First-principles data

Formula & Theory & Remark & 0 K dissociation energy [eV] \\
\hline
gas-phase dissociation Ru(CO)4(NMe3)⁻ (in loosely held pieces) → Ru(CO)3(NMe3)⁻ + CO & ωB97M-V//ωB97X-D3(BJ) & not checked against measurements & 1.41 \\
gas-phase dissociation Mo(EtCp)(CO)(NO)⁺ → Mo(EtCp)(NO) + CO⁺ & ωB97M-V//ωB97X-D3(BJ) & not checked against measurements; the double hybrid and the other functionals disagree; a ground state's spin is unsure & 9.49 \\
gas-phase dissociation i-Si4H10⁺ → SiH(SiH3)2 + SiH3⁺ & ωB97M-V//ωB97X-D3(BJ) & not checked against measurements & 2.23 \\
the gas-phase dissociation CoCp(CO)(NH3)⁻ (in loosely held pieces) → CoCp(NH3)⁻ (as loosely held pieces) + CO & ωB97M-V//ωB97X-D3(BJ) & not checked against measurements; spin-contaminated; a structure keeps a stray imaginary mode & 2.03 \\
gas-phase dissociation Ta(OEt)⁺ → Ta⁺ + OEt & ωB97M-V//ωB97X-D3(BJ) & not checked against measurements; a ground state's spin is unsure; an atom's spin-orbit lowering may be too small; a structure keeps a stray imaginary mode & 5.36 \\
gas-phase elimination of an atomic fluorine anion from SnF₃I⁻ to leave SnF₂I & ωB97M-V//ωB97X-D3(BJ) & not checked against measurements & 3.85 \\
gas-phase dissociation W(tBu)F5⁺ (in loosely held pieces) → WF5 + tBu⁺ & ωB97M-V//ωB97X-D3(BJ) & not checked against measurements & 0.35 \\
gas-phase dissociation HfCp(OMe)⁺ → HfCp⁺ + OCH3 & ωB97M-V//ωB97X-D3(BJ) & not checked against measurements; a ground state's spin is unsure; spin-contaminated & 5.26 \\